Calculated properties

| compound | symmetry | method | result |
|---|---|---|---|
| Ta3V2Ga3C | P63/mcm | PBE | E_f -0.43 eV/atom |
| cubic Fe4CoIr3 | Im-3m | r2SCAN | largest atom-resolved magnetic moment 3.31 Bohr magnetons; saturation magnetization 1.96 T; magnitude of the spin polarization at the Fermi level 78 %; E(lowest non-FM order) − E(FM) 26 meV per magnetic atom |
| triclinic (N4H4)(Cl2)2 | P-1 | r2SCAN+rVV10 | ν of the most intense IR absorption 891 cm-1; I_IR of the most intense line 389 km/mol per formula unit; total IR intensity per unit volume 41.23 km/mol per Å³; highest Γ-point phonon frequency without LO–TO splitting 3479 cm-1 |
| RbNaCu2O4 | P21/m | r2SCAN+rVV10 | E_f -1.12 eV/atom |